First-principles data

DFT (PBEsol) run on rhombohedral PbCdTe₂ (space group R3̄m) finished: elastic constant C13 = 38.56 GPa, elastic constant C33 = 69.77 GPa, elastic constant C44 = 26.56 GPa
DFT (PBEsol) run on tetragonal CoNiCdGe (space group P4mm) finished: elastic constant C13 = 117.7 GPa, elastic constant C33 = 201.9 GPa, elastic constant C44 = 69.91 GPa, Poisson's ratio (Hill average) = 0.332, longitudinal speed of sound in a polycrystal = 4.909 km/s, transverse speed of sound in a polycrystal = 2.463 km/s
DFT (PBEsol) run on MgZnSe2 (space group P3m1) finished: elastic constant C13 = 37.14 GPa, elastic constant C33 = 96.30 GPa, elastic constant C44 = 15.45 GPa
DFT (PBEsol) run on ScTaO4 (space group I41md) finished: elastic constant C13 = 144.0 GPa, elastic constant C33 = 438.6 GPa, elastic constant C44 = 96.29 GPa
DFT (PBE) run on FeAl2B6 (space group R-3m) finished: elastic constant C13 = 53.88 GPa, elastic constant C33 = 356.4 GPa, elastic constant C44 = 59.78 GPa, largest spin moment on one atom = 1.788 μB, Poisson's ratio (Hill average) = 0.257
DFT (r2SCAN) run on rhombohedral Li₂NbBiO₆ (space group R3̄) finished: elastic constant C13 = 98.74 GPa, elastic constant C33 = 227.8 GPa, elastic constant C44 = 98.92 GPa, Poisson's ratio (Hill average) = 0.242, longitudinal speed of sound in a polycrystal = 6.373 km/s, transverse speed of sound in a polycrystal = 3.716 km/s
rev-vdW-DF2 run on WMoSe2Te2 (space group P-6m2) finished: elastic constant C13 = 12.34 GPa, elastic constant C33 = 50.15 GPa, elastic constant C44 = 19.27 GPa, Poisson's ratio (Hill average) = 0.195
DFT (PBE) run on trigonal Cd₆Te₅Se (space group P31m) finished: elastic constant C13 = 23.89 GPa, elastic constant C33 = 63.97 GPa, elastic constant C44 = 11.20 GPa, Poisson's ratio (Hill average) = 0.339, longitudinal speed of sound in a polycrystal = 3.150 km/s, transverse speed of sound in a polycrystal = 1.553 km/s
PBE+D3(BJ) run on rhombohedral ScSbSe₂Te (space group R3m) finished: elastic constant C13 = 22.85 GPa, elastic constant C33 = 60.83 GPa, elastic constant C44 = 28.42 GPa, Poisson's ratio (Hill average) = 0.233
DFT-LDA run on Zn2SnGeO6 (space group R3) finished: elastic constant C13 = 110.0 GPa, elastic constant C33 = 245.8 GPa, elastic constant C44 = 30.83 GPa, Poisson's ratio (Hill average) = 0.366
DFT (PBEsol) run on tetragonal TiVO₄ (space group P4̄2₁m) finished: elastic constant C13 = 161.1 GPa, elastic constant C33 = 458.2 GPa, elastic constant C44 = 119.1 GPa, largest spin moment on one atom = 0.720 μB
DFT (PBEsol) run on Y2ScAlO6 (space group R-3) finished: elastic constant C13 = 60.70 GPa, elastic constant C33 = 243.5 GPa, elastic constant C44 = 60.58 GPa, Poisson's ratio (Hill average) = 0.282, longitudinal speed of sound in a polycrystal = 7.151 km/s, transverse speed of sound in a polycrystal = 3.941 km/s
DFT (PBEsol) run on NaLiCu2Se2 (space group P4mm) finished: elastic constant C13 = 27.46 GPa, elastic constant C33 = 36.57 GPa, elastic constant C44 = 17.34 GPa, Poisson's ratio (Hill average) = 0.287
DFT-LDA run on hexagonal HfZrN₂ (space group P6̄m2) finished: elastic constant C13 = 148.0 GPa, elastic constant C33 = 586.4 GPa, elastic constant C44 = 143.0 GPa
DFT (PBEsol) run on hexagonal Ca₄Sb₂Se (space group P6̄m2) finished: elastic constant C13 = 21.47 GPa, elastic constant C33 = 56.29 GPa, elastic constant C44 = 10.64 GPa
DFT (PBE) run on tetragonal Li₄BaN₂ (space group I4₁/amd) finished: elastic constant C13 = 23.07 GPa, elastic constant C33 = 119.3 GPa, elastic constant C44 = 9.02 GPa